LiTl₂TiCl₆, (101̄0) thin film, about 12 Å thick (on the ordered crystal's own axes), with Br for the outermost Cl by HSE06 (remark: doubtful) → theoretical energy gap 2.5 eV
SrCaZn₂Sn₂ (space group P3m1), scandium on the strontium site (Sc_Sr), 1 in 4 by vdW-DF2 → DOS within ~0.4 eV of E_F 0.299 states/eV per atom